Simulation summary

formula & space group & method & magnetic moment [μB per atom] \\
\hline
Tl₂SnO₃ & Cmcm & r²SCAN & 0.00 \\
Zr10Pb3B16 & P3m1 & r²SCAN & 0.00 \\
RbZn13 & Fm-3c & r²SCAN & 0.00 \\
FePdP & P6̄2m & r²SCAN & 0.00 \\
Cs2MgBr2Cl2 & I4/mmm & r²SCAN & 0.00 \\
HgTiO₃ & R3̄ & HSE06 & 0.00 \\
Mg3Ni4ScTi8O24 & R3 & r²SCAN & 0.17 \\
NaCoAl₄ & Pmma & r²SCAN & 0.00 \\
B8 BaO & - & r²SCAN & 0.00 \\
KTa₇Mo₂C₉ & P4/mmm & r²SCAN & 0.00 \\
Na₂In₂SiSe₆ & Cc & r2SCAN+rVV10 & 0.00 \\
KNa₂Ba₄AgTe₄F₄ & P4̄2m & r2SCAN+rVV10 & 0.00 \\
BaSi₂S₅ & I4̄2d & r²SCAN & 0.00 \\
LiCaYMgS₄ & P2/m & r2SCAN+rVV10 & 0.00 \\
Cu₅TaO₆ & C2/c & r2SCAN+U+rVV10 & 0.00 \\
LiVMoO₆ & C2/m & r2SCAN+rVV10 & 0.00 \\